Compound & Symmetry & Case & Method & Atomic volume [A^3/atom] \\
\hline
monoclinic ordered In$_{0.25}$Al$_{0.75}$N & Pm & -2% biaxial strain in the (010) plane & DFT-PBEsol & 11.3 \\